Computed values

LDA predicts that orthorhombic NbPdSi (Pnma, orthorhombic) has a calculated density of 8.66 g/cm3, an energy relative to the most stable decomposition products of -43 meV atom⁻¹ and a DOS at the Fermi level of 0.56 per eV per atom.
r²SCAN predicts that the (0001) face of trigonal Ti2Rh3Cu (P-3m1, trigonal) has a surface formation energy of 2.43 J m-2.
r²SCAN predicts that rhombohedral Zr5C3Sb2 (R-3m, rhombohedral) has a K0 of 154 GPa.
r2SCAN+rVV10 gives the (110) face of tetragonal Er2CuAl (P4/mmm, tetragonal) a surface formation energy of 1.42 J m-2.
r²SCAN gives monoclinic Ni32B23P (Pm, monoclinic) (no spin) a volume per atom of 8.3 Å3/atom.
HSE gives Aurivillius-phase SrBi2Ta2O9 (Cmc21) a calculated smallest valence-to-conduction band separation at the same k-point of 3.79 eV. Experiment gives it a band gap of 3.94 eV (photoconductivity).
r2SCAN+U+rVV10 predicts that the (001) face of tetragonal CdNi2O4 (I41/amd, tetragonal) has a surface formation energy of 1.24 J m-2.
r²SCAN predicts that orthorhombic Y12Cu5Bi (Immm, orthorhombic) has an average energy of a set of vacancies of 1.37 eV.
r²SCAN gives the (001) face of orthorhombic Ra2ZrS4 (Pnma, orthorhombic) a surface formation energy of 0.30 J m-2.
r2SCAN+U+rVV10 predicts that the (010) face of triclinic Fe9O10 (P-1, triclinic) has a surface formation energy of 1.25 J m-2.
r2SCAN+rVV10 gives the (001) face of monoclinic bismuth disulfide (BiS2) (C2/m, monoclinic) a surface formation energy of 0.31 J m-2.
r²SCAN predicts that the (30-31) face of hexagonal WRh3 (P63/mmc, hexagonal) has a vacuum work function of 4.91 eV.
r²SCAN predicts that rhombohedral CaCoTi(PO4)3 (R3c, rhombohedral) has a net magnetization of 0.00 Bohr magnetons per atom.
r2SCAN+rVV10 gives Cd2ZnSe2S (Cmc21) a calculated density of 5.31 g/cm3, an energy relative to the most stable decomposition products of 22 meV atom⁻¹ and an energy of cohesion of 2.92 eV atom⁻¹.
r²SCAN gives orthorhombic Hf2ZrN4 (Pnma, orthorhombic) a K0 of 197 GPa.
r²SCAN predicts that Bi3Ir3O11 (Pn-3) has a shear modulus of elasticity of 60 GPa and a Young's modulus (Y) of 159 GPa.